Crystal & Case & Theory & Remark & Result \\
\hline
Ge–H bond cleavage in Ge(OH)3-H by OH⁻ in aqueous solution & plus 3 explicit H2O, etchant conc. 1 M, proceeding associatively & ωB97M-V/C-PCM//B3LYP-D4 & this method missed its lab check & product-complex free energy at 25 °C, referenced to the free reactants -22.8 kJ mol⁻¹ \\
gaseous Mn(CO)3 & name: tricarbonylmanganese & r²SCAN-D4//ωB97X-D3(BJ) & not checked against measurements; a ground state's spin is unsure & adiabatic electron affinity 1.67 eV \\
interstitial F in amorphous InGaZnO4 & at a site where it rests at charge -1 as a fluoride ion, with F bonded to In at 2.12 Å, Zn at 2.23 Å, In at 2.28 Å, Fermi level at the conduction band minimum, against ½F2 & r2SCAN & a learned potential made the glass; not checked against measurements; one site in one model; includes a lasting rearrangement of the glass & defect formation energy, q = -1 -3.26 eV \\
Si(100)-(2×1):H with one H per dimer atom & reaction Si-H* + HfI4 → Si-I* + HfHI3, 1.18 nm² surface unit cell, gas-phase pressure of 10 Pa & transition-state theory on rev-vdW-DF2//r²SCAN+rVV10 & this method missed its lab check on sticking probabilities & Arrhenius activation energy E_a with the adsorbed state as initial state, T = 250 °C 0.95 eV; log10[k(250 °C)/s⁻¹] for the adsorbed precursor state reacting 2.9; log10(k_rev/s⁻¹) at 250 °C 8.5; log10 of the reaction probability per surface collision at 250 °C -11.1 \\